Simulation summary

r2SCAN with half a core hole run on amorphous 4:1:1 indium-gallium-zinc oxide, O atom (neighbours In at 2.14 Å (which has 5 O), In at 2.20 Å (6 O), In at 2.26 Å (6 O), In at 2.27 Å (5 O); 3.6 Å from the defect) at an O vacancy (charge +2; the missing O was bonded to 3 In; nearest metals In at 2.3 Å, In at 2.4 Å, In at 2.8 Å, In at 3.6 Å and In at 3.6 Å), 1 eV broadening, energies calibrated against the measured ZnO peak (remark: such values missed their lab check; a learned potential made the glass; includes a lasting rearrangement of the glass) finished: oxygen K-edge photoabsorption onset (defined by σ reaching 0.25 Mb) = 531.18 eV, intensity-weighted mean energy of the O K-edge absorption (528–548 eV) = 538.01 eV, O K-edge XAS peak position (1st of 2 peaks) = 532.8 eV, O K-edge absorption peak energy (2nd of 2 peaks) = 537.5 eV
LAK on r2SCAN geometries run on In-Ga-O in the amorphous phase (In:Ga at. ratio 3:1), In atom (bonded to 5 O at 2.10 to 2.24 Å), melt-quench model no. 7, without defects (remark: such values missed their lab check, which had only other elements; a learned potential made the glass; the sign means little, as η is near 1) finished: ¹¹⁵In C_Q = -235 MHz
LAK on r2SCAN geometries run on amorphous In-Zn oxide (In:Zn = 1:5), O atom (bonded to 4 Zn at 1.91 to 2.26 Å), defect-free, quenched sample 5 (remark: such values missed their lab check; a learned potential made the glass) finished: electric quadrupole coupling constant C_Q of the O-17 nucleus = -2.01 MHz
DFT (PBEsol) run on bare monoclinic HfO2(-111), band of the torsion of CH3 bonded to N (mixed with the skeletal bend at Si bonded to two C, N and O; rock of CH3 bonded to Si; the highest in wavenumber of 3 such; one mode per cell) at the reacting site after the step SiMe2(NMe2)2 → SiMe2(NMe2)* + NMe2*, 1.3 nm² cell (remark: not checked against measurements; the product may have lower forms) finished: integrated IR absorption intensity per cell, polarised along the surface normal = 0.0 km/mol
DFT (r2SCAN) run on cubic Y2O3 (space group Ia-3), Ge on Y's site, on the Y site with 6 O neighbours at a mean 2.28 Å, net spin 0 μB at charge -1 and 1 μB at charge -2, in a metastable form at charge -1 (remark: one vibration describes it poorly; from an extrapolated curve; such barriers missed their lab check, and real ones can be far lower) finished: nonradiative electron capture barrier in the Marcus approximation, charge state -1 before capture = 0.16 eV
HSE06 (relaxed in HSE06) run on interstitial H in amorphous Sn-Zn oxide (Sn:Zn = 1:1), Fermi level at the conduction band minimum, against ½H2 (remark: a learned potential made the glass; not checked against measurements; some of its traps are shallow in r2SCAN, and may ionise in a larger cell) finished: σ of the defect formation energy E^f over all sampled sites for q = -1 = 0.46 eV
binary-encounter-Bethe (BEB) theory on Hartree-Fock orbitals with an ωB97M-V threshold run on gaseous Co(CO)(NO)(SMe2), name: carbonyl(dimethyl sulfide)(nitrosyl)cobalt (remark: not checked against measurements; its ionization threshold is unsure; spin-contaminated) finished: total electron-impact ionization cross section Q_ion(8 eV) = 0.190 Å², total electron-impact ionization cross section Q_ion(10 eV) = 0.548 Å², total electron-impact ionization cross section Q_ion(12 eV) = 1.06 Å², total electron-impact ionization cross section Q_ion(15 eV) = 2.13 Å², total electron-impact ionization cross section Q_ion(20 eV) = 4.84 Å²
HSE06 on r2SCAN+rVV10 geometries run on antipolar Pbca-ZrO₂ with 6.25% of the host cations replaced by lanthanum and 1.56% of the oxygen sites left vacant to compensate, film constrained in plane to the (111) net of the polar phase, biaxially strained by +1%, own lowest-energy orientation, alloy modeled by one Zr₃₀La₂O₆₃ SQS (remark: not checked against measurements) finished: energy of the highest filled state with respect to the polar Pca2_1 film's, with the anions as the alignment reference = -0.07 eV, E_CBM − E_CBM(polar Pca21 film), aligned at the anions = 0.12 eV
optB86b-vdW on r2SCAN geometries run on RuSi (space group Pm-3m), In migration by the vacancy mechanism, on Ru's site, paired with a vacancy of Ru, rich limits set by the pure elements or spontaneous vacancies, ignoring other compounds (remark: the same calculation in r2SCAN missed its lab check; may not be converged with the cell's size; diffusion in real samples may be far faster) finished: activation energy for diffusion including vacancy formation in the ruthenium-rich limit = 4.19 eV, activation energy for diffusion including vacancy formation in the silicon-rich limit = 3.59 eV
HSE06 on r2SCAN geometries run on Ga-Zn-O in the amorphous phase (Ga:Zn at. ratio 1:5), Zn atom (bonded to 3 O; 2.90 Å from the defect) at interstitial H (charge -1; as a hydroxyl; nearest metals Zn at 2.4 Å, Zn at 2.5 Å, Zn at 2.5 Å, Zn at 2.6 Å and Ga at 2.8 Å) (remark: such values missed their lab check; a learned potential made the glass; metals trap two of the electrons, and in HSE06 such forms are almost never as stable as charge +1; includes a lasting rearrangement of the glass) finished: ⁶⁷Zn quadrupolar coupling constant C_Q = 54.3 MHz
DFT (r2SCAN) run on Zr4Al3 (space group P6/mmm), interstitial O next to a vacancy of Zr, vacancy on the 2e Zr site (remark: not checked against measurements; a lower pair with a displaced host atom isn't counted) finished: formation energy relative to the most stable O site in the extreme Zr-rich limit, where a native defect has zero formation energy = 2.46 eV, formation energy relative to the most stable O site in the extreme Al-rich limit, where a native defect has zero formation energy = 1.12 eV, E_f − E_f,min for O sites at mid-range chemical potentials = 1.79 eV
DFT (r2SCAN) run on interstitially incorporated Ni in amorphous TiO₂, charge state +2, averaged over the lowest-energy site in each cell (remark: a learned potential made the glass) finished: Bader charge on the Ni atom = 1.33 e, total magnetization = 2 Bohr magnetons